At the DFT-LDA level, CdMnSeTe (space group R3m) (ε = +2% along [0001], all other strain components zero) (remark: not the ground state) shows a hole mass (harmonic mean over directions) of 0.127 m_e, a largest spin moment on one atom of 4.733 μB, an energy relative to the unstrained cell of 2.532 meV/atom and a uniaxial stress, positive in tension of 1.434 GPa.
At the DFT (PBEsol) level, Cs2SiCl2F4 (space group I4/mmm) (-0.5% biaxial strain in the (110) plane) shows a hole mass (harmonic mean over directions) of 2.008 m_e, an energy relative to the unstrained cell of 0.212 meV/atom and a mean in-plane stress, positive in tension of -0.088 GPa.